Calculated properties

We ran BEEF-vdW, on RPBE's structures on the (0001) surface plane of mu-Nb₇Co₆ and found that its ΔE_ads of H* (DFT, BEEF-vdW) is -0.91 eV, its OH adsorption energy (BEEF-vdW) is -1.99 eV and its difference in adsorption energies (H minus OH) at the BEEF-vdW level is 1.08 eV.
We ran BEEF-vdW, on RPBE's structures on the (101) surface plane of Ta₅Ge₃ [I4/mcm, tetragonal] and found that its ΔE_ads of H* (DFT, BEEF-vdW) is -0.85 eV.
When the (100) surface plane of β-Zr is calculated with BEEF-vdW, on RPBE's structures, the ΔE_ads of H* (DFT, BEEF-vdW) is -0.69 eV.
We ran BEEF-vdW, on RPBE's structures on the (001) surface plane of Cs₂Rh₃S₆ [C2/m, monoclinic] and found that its ΔE_ads of H* (DFT, BEEF-vdW) is 0.05 eV, its ΔE_ads of S* (DFT, BEEF-vdW) is -0.14 eV and its ΔE_H* − ΔE_S* from BEEF-vdW is 0.19 eV.
We ran BEEF-vdW, on RPBE's structures on the (101) surface plane of Y₃NiRh [P2₁/m, monoclinic] (slab: large) and found that its ΔE_ads of H* (DFT, BEEF-vdW) is -0.83 eV.
We ran BEEF-vdW, on RPBE's structures on the (111) surface plane of FeBeB [Cmcm, orthorhombic] and found that its ΔE_ads of H* (DFT, BEEF-vdW) is -0.70 eV, its CO adsorption energy (BEEF-vdW) is -1.86 eV and its difference in adsorption energies (H minus CO) at the BEEF-vdW level is 1.17 eV.
We ran BEEF-vdW, on RPBE's structures on the (100) surface of kingstonite (Rh3S4) [C2/m] and found that its ΔE_ads of H* (DFT, BEEF-vdW) is -0.48 eV, its ΔE_ads of S* (DFT, BEEF-vdW) is -0.78 eV and its ΔE_H* − ΔE_S* from BEEF-vdW is 0.30 eV.
We ran BEEF-vdW, on RPBE's structures on the (010) surface of Mn5Ge [Cmmm] (remark: relaxed again to a volume 9% smaller than its try's) and found that its ΔE_ads of H* (DFT, BEEF-vdW) is -0.09 eV, its CH₃ adsorption energy (BEEF-vdW) is 0.41 eV and its difference in adsorption energies (H minus CH₃) at the BEEF-vdW level is -0.49 eV.
When the (301) surface plane of TiPt₈ [I4/mmm, tetragonal] is calculated with BEEF-vdW, on RPBE's structures, the ΔE_ads of H* (DFT, BEEF-vdW) is -0.32 eV, the ΔE_ads of S* (DFT, BEEF-vdW) is -1.69 eV and the ΔE_H* − ΔE_S* from BEEF-vdW is 1.38 eV.
When the (100) surface plane of Ni₅RhIn₃Pb₃ [Pmm2, orthorhombic] is calculated with BEEF-vdW, on RPBE's structures, the ΔE_ads of H* (DFT, BEEF-vdW) is -0.48 eV.
When the (001) surface of La2Mn2Si2C [C2/m] is calculated with BEEF-vdW, on RPBE's structures, the ΔE_ads of H* (DFT, BEEF-vdW) is -0.35 eV, the ΔE_ads of N* (DFT, BEEF-vdW) is -0.64 eV and the ΔE_H* − ΔE_N* from BEEF-vdW is 0.29 eV.
We ran BEEF-vdW, on RPBE's structures on the (130) surface plane of Sc₃ZnO [Cmcm, orthorhombic] (slab: large) and found that its ΔE_ads of H* (DFT, BEEF-vdW) is -1.15 eV.
We ran BEEF-vdW, on RPBE's structures on the (104) surface plane of Ca₃LaPd₄ [P4/mmm, tetragonal] and found that its ΔE_ads of H* (DFT, BEEF-vdW) is -0.32 eV.
When the (221) surface plane of Mn₃Ni₅ [Cmmm, orthorhombic] is calculated with BEEF-vdW, on RPBE's structures, the ΔE_ads of H* (DFT, BEEF-vdW) is -0.45 eV.
When the (001) surface plane of Sc₃Fe₄Ge₄ [Immm, orthorhombic] is calculated with BEEF-vdW, on RPBE's structures, the ΔE_ads of H* (DFT, BEEF-vdW) is -0.79 eV, the ΔE_ads of N* (DFT, BEEF-vdW) is -1.51 eV and the ΔE_H* − ΔE_N* from BEEF-vdW is 0.72 eV.
When the (0001) surface of ScZr3 [P63/mmc] is calculated with BEEF-vdW, on RPBE's structures, the ΔE_ads of H* (DFT, BEEF-vdW) is -0.99 eV.
When the (011) surface plane of NiPdSi₂ [P2₁/m, monoclinic] is calculated with BEEF-vdW, on RPBE's structures, the ΔE_ads of H* (DFT, BEEF-vdW) is -0.56 eV, the CO adsorption energy (BEEF-vdW) is -0.55 eV and the difference in adsorption energies (H minus CO) at the BEEF-vdW level is 0.00 eV.
When the (101) surface plane of Cu₂GeTe₃ [Imm2, orthorhombic] is calculated with BEEF-vdW, on RPBE's structures (remark: relaxed again to a volume 9% larger than its try's), the ΔE_ads of H* (DFT, BEEF-vdW) is 0.17 eV.
When the (112) surface plane of ThW₂SiC [Cmcm, orthorhombic] is calculated with BEEF-vdW, on RPBE's structures, the ΔE_ads of H* (DFT, BEEF-vdW) is -0.98 eV.
We ran BEEF-vdW, on RPBE's structures on the (101) surface of LiDy2Pd5 [I4/mmm] and found that its ΔE_ads of H* (DFT, BEEF-vdW) is -0.59 eV.
We ran BEEF-vdW, on RPBE's structures on the (110) surface plane of Tm₅Ir₄Ge₁₀ [P4/mbm, tetragonal] and found that its ΔE_ads of H* (DFT, BEEF-vdW) is -0.58 eV, its CO adsorption energy (BEEF-vdW) is -1.61 eV and its difference in adsorption energies (H minus CO) at the BEEF-vdW level is 1.03 eV.
We ran BEEF-vdW, on RPBE's structures on the (0001) surface plane of Hf₄C₃As [P6₃/mmc, hexagonal] and found that its ΔE_ads of H* (DFT, BEEF-vdW) is -1.06 eV.
We ran BEEF-vdW, on RPBE's structures on the (110) surface of HfTi2Ge [P42/n] (slab: large) and found that its ΔE_ads of H* (DFT, BEEF-vdW) is -0.90 eV.
We ran BEEF-vdW, on RPBE's structures on the (001) surface plane of Y₄HfN₅ [I4, tetragonal] and found that its ΔE_ads of H* (DFT, BEEF-vdW) is -0.06 eV.